DFT results

Task: estimate the HSE result for the complex formed by a missing O atom and Nb on the Hf site in monoclinic hafnium dioxide (No. 14) (charge +2, spin 1/2, on the O site with 3 Hf at a mean 2.08 Å, about C1 symmetry, nucleus: Hf with 6 O at 2.02 to 2.21 Å, 3.47 Å from the atom with the most spin) (remark: hardly checked against measurements for such a metal; the isotropic part lacks core polarization).
Answer: smallest-magnitude principal value of the ¹⁷⁷Hf hyperfine tensor 5.52 MHz, ¹⁷⁷Hf principal hyperfine coupling constant (middle by magnitude) 7.69 MHz and ¹⁷⁷Hf principal hyperfine coupling constant (largest in magnitude) 22.3 MHz